* Langmuir–Hinshelwood step Ti(C2H5)F3* + H* → TiF3* + C2H6* on the Al-terminated (110) face of γ-TiAl: harmonic transition-state theory on r2SCAN+rVV10//rev-vdW-DF2 (remark: the same calculation in rev-vdW-DF2 missed its lab check on barriers; a much lower path may exist; the slab's lower magnetic state isn't used) log10 of the forward rate constant in s⁻¹ (200 °C, per site at unit coverages) -0.2, log10 of the forward rate constant in s⁻¹ (300 °C, per site at unit coverages) 2.2, log10 of the forward rate constant in s⁻¹ (400 °C, per site at unit coverages) 4.0
* the gas-phase ion-pair formation e⁻ + SO2H2 → S(O)H2⁺ + O⁻ + e⁻: B2GP-PLYP-D3(BJ)//ωB97X-D3(BJ) (remark: not checked against measurements) thermochemical threshold energy at 0 K 12.97 eV
* Al(CH3CH(CH2)CH3)(dmap) adsorbed on Al/Ni-terminated NiAl(110), dmap: 1-dimethylamino-2-propoxide: RPBE//rev-vdW-DF2 (remark: the same calculation in rev-vdW-DF2 missed its lab check) formation energy (against Al(s), CH4(g), H2O(g), NH3(g) and H2(g)) 7.25 eV
* near-interface O vacancy with 2 N substituted for 2 O beside it, for amorphous Al2O3 on amorphous InGaZnO4, 0.6 Å into the amorphous Al2O3 from interface 1: TASK (remark: one site in one model; shallow levels aren't counted; a nearby site is lower; a lower state of another sort isn't counted; the defect moves or rebonds away from this site; includes a wider rearrangement of the stack) stable charge with the Fermi level at the VBM of amorphous InGaZnO4 4 e, stable charge with the Fermi level at the CBM of amorphous InGaZnO4 0.00 e
* Si(111) with one H on each top Si atom, etch step (*Si)3SiH + HF(g) + HF(g) → (*Si)3SiF + HF(g) + H2(g) (HF replacing H, with a second HF as the proton's relay), 1.15 nm² cell: HSE06-D3(BJ)//r2SCAN+rVV10 (remark: r2SCAN+rVV10 missed its lab check on barriers) activation barrier (from the adsorbed state) 1.48 eV, transition-state energy (relative to the separated reactants) 1.03 eV, reverse barrier (from the adsorbed products) 2.19 eV
* gas-phase ion-pair formation e⁻ + CNMe → CH2NC⁺ + H⁻ + e⁻, parent molecule: methyl isocyanide: CCSD(T)//ωB97X-D3(BJ) (remark: not checked against measurements) thermochemical threshold energy at 0 K 12.72 eV
* amorphous SiO2 with 4.1 OH per nm², MoOCl4 adsorbed on a full inhibitor layer of butylphosphonic acid (bound by BuPO3H2 + OH* → PC4H10O3* + H2O; 3.4 per nm²), 1.45 nm² cell: r2SCAN+rVV10 (remark: not checked against measurements; one patch of a glass that a learned potential made; the slab has a lower form) molecular adsorption energy (negative if bound) -0.88 eV
* bare Mo(110) versus amorphous Si3N4 with 4.3 NH2 and 4.3 NH per nm², initial uptake of MoO2Br2 after the inhibitor bis(dimethylamino)dimethylsilane (100 Pa; a layer with a one-molecule gap in each cell wherever it stays), precursor at 10 Pa: transition-state theory on r2SCAN+rVV10 (no better than guessing on published processes) (remark: this method missed its lab check on sticking probabilities; first steps on ideal surfaces, not a film's selectivity; one patch of a glass that a learned potential made; the slab has a lower form; this approach missed its lab check on selectivity; uptake on Mo(110) is rough) log10 of the uptake rate on Mo(110) over that on Si3N4 (250 °C) 0.0, log10 of the uptake rate on Mo(110) over that on Si3N4 (400 °C) 0.0, log10 of the uptake rate on Mo(110) over that on Si3N4 (550 °C) 0.2
* clean (0001) surface of Ru, reaction F* + BF2* → BF3 (ligand's removal by a reducing agent's fragment; following BF3 → BF2* + F*; the grafted B is bonded to one Ru of the surface), 1.01 nm² cell: RPBE//r2SCAN+rVV10 (remark: not checked against measurements) activation barrier 0.18 eV, reverse barrier (from the adsorbed products) 0.52 eV, overall barrier (largest rise from any state to a later one, desorption included) 0.18 eV
* MoP (space group P-6m2), substrate-free layer, 1.12 nm thick, parallel to the (10-10) plane, 8 atomic layers, unlike faces with the top one P-terminated, with 9.7 H atoms/nm² adsorbed in an ordered layer on the top face: r²SCAN (remark: this method missed its lab check on elements' work functions) work function (mean of the top and bottom faces) 4.15 eV
* gas-phase reaction ScBr3 + HI → ScBr2I + HBr: ωB97M-V//ωB97X-D3(BJ) (remark: this method missed its lab check on transition metals' reaction enthalpies) reaction enthalpy at 298 K 13.6 kJ/mol, Gibbs energy of reaction at 100 °C and 1 bar 10.7 kJ/mol, Gibbs energy of reaction at 200 °C and 1 bar 10.0 kJ/mol, Gibbs energy of reaction at 300 °C and 1 bar 9.3 kJ/mol, Gibbs energy of reaction at 400 °C and 1 bar 8.6 kJ/mol
* cubic AlSb, Cu_{Al}, charge -2: HSE06 (remark: its small supercell probably lowers the symmetry) distance from Cu to Sb (the 4 nearest Sb) 2.56 Å, stretching force constant between Cu and Sb (the 4 nearest Sb) 3.6 eV/Å²
* a-InGaZnO4 at a low density of 5.53 g/cm³, Ga atom (with a share of the trapped electrons; neighbours O at 1.86, 1.91 and 1.91 Å; nearest metal Zn at 2.49 Å; 1.87 Å from the defect) at an O vacancy (charge 0; the missing O was bonded to 1 Ga and 2 Zn; nearest metals Zn at 1.7 Å, Ga at 1.9 Å, Zn at 2.5 Å, Zn at 3.3 Å and Ga at 3.8 Å): HSE06 ΔSCF on r2SCAN geometries (remark: not checked against measurements; a learned potential made the glass; it may ionize in a larger cell) core-level Ga 2p binding-energy shift (relative to its element's mean in the defect-free film) -1.35 eV
* 4H-SiC(0001) surface with one OH bonded to each topmost Si atom, N atom (in C6H18HfN3; bonded to 2 C and Hf; accepting an H bond from O; one of 3 alike) of the adsorbed product of the step O-H* + Hf(NMe2)4 → O-Hf(NMe2)3* + HNMe2, coverage 1.02 per nm²: r2SCAN on r2SCAN+rVV10 geometries (remark: an idealized termination; the product may have lower forms) Bader charge of N (ground state) -1.29 e, Bader charge of N (with the core hole, counting its charge) -1.20 e, adsorbate's gain of Bader electrons with the core hole (which overstates the charge transfer) 0.16, range of the initial-state N 1s shifts over the like atoms (highest less lowest) 0.32 eV
* TaSi2 (11-20) (space group P6422), outer planes as cut: TaSi2/Si2/Ta2/Si2 at depths of 0.0/1.1/1.2/1.3 Å: r2SCAN+rVV10//rev-vdW-DF2 (remark: not checked against measurements) surface energy 2.6 J/m²
* barium–tungsten neutral-atom pair in isolation, lowest electronic state found, head-on collision, by centre-of-mass energy: scalar-relativistic r2SCAN (remark: not checked against measurements) distance of closest approach (at 300 eV) 1.012 Å, distance of closest approach (at 1000 eV) 0.758 Å, distance of closest approach (at 3000 eV) 0.559 Å
* aluminum-doped ZrO2 in the polar Pca2_1 phase, Al on 18.8% of cation sites with compensating V_O on 4.69% of O sites, stress-free, one quasi-random Zr26Al6O61 cell: HSE06 (remark: not checked against measurements; the polar phase is strongly distorted) Hill bulk modulus 175 GPa, Hill shear modulus 70 GPa
* Pca2_1 Hf0.5Zr0.5O2:(Ga,Sc) with 3.12% Ga and 3.12% Sc on the cation sublattice and 1.56% charge-compensating V_O on the O sublattice, stress-free, one quasi-random Hf15Zr15GaScO63 cell, uniform polarization reversal with the polar and spacer layers swapping roles: LDA (remark: not checked against measurements) energy of the reversed state relative to the start, with the dopants left in place 22.0 meV per formula unit, spontaneous polarization (half the charge switched along c) 51.1 μC/cm²
* aqueous cleavage of the Si-Si bond of SiH3-SiH3 (a cluster model of silicon) by water, 3 further explicit waters, in pure water, direct path with no adduct: PBE0-D3(BJ)/SMD//B3LYP-D4 (remark: this method missed its lab check) Gibbs energy barrier at 25 °C (largest rise from the reactants or any minimum reached first) 127.3 kJ/mol, log10 of the Eyring rate per bond in s⁻¹ (25 °C, in pure water) -9.5
* atomic H on the Rh(110) surface, 1.6 H atoms/nm², most stable site: rev-vdW-DF2 (remark: this method missed its lab check on pure metals) adsorption energy (H taken from gaseous ½ H2, negative if exothermic) -0.41 eV
* gas-phase ion-pair process e⁻ + TaF(NH2) → TaF⁺ + NH2⁻ + e⁻: ωB97M-V//ωB97X-D3(BJ) (remark: not checked against measurements; a ground state's spin is unsure) thermochemical threshold energy at 0 K 11.57 eV
* pyridine adsorbed on β-Si3N4(0001) with 6.0 OH and 6.0 NH per nm², coverage 0.67 per nm², intact: CCSD(T)-corrected RPA+rSE//r2SCAN+rVV10 (remark: not checked against measurements; the surface is metastable, as it has a lower form) adsorption energy (negative if bound) -0.70 eV
* gas-phase dissociative ionization e⁻ + InMe2(NH2) → InMe(NH2) + CH3⁺ + 2 e⁻: ωB97M-V//ωB97X-D3(BJ) (remark: not checked against measurements) thermochemical threshold energy at 0 K 12.51 eV
* Σ17 (530)[001] symmetric tilt boundary in bcc molybdenum containing copper impurities, substituting for Mo, 3.46 solute atoms per nm²: LAK + Landauer transport (remark: the same calculation in r2SCAN missed its lab check on pure metals' clean boundaries; may not be converged) specific resistance added to the clean boundary's -0.087 fΩ m², specific resistance 0.850 fΩ m², mean electron reflection probability 49.6 %, Landauer conductance per area 0.5833 ×10¹⁵ S/m²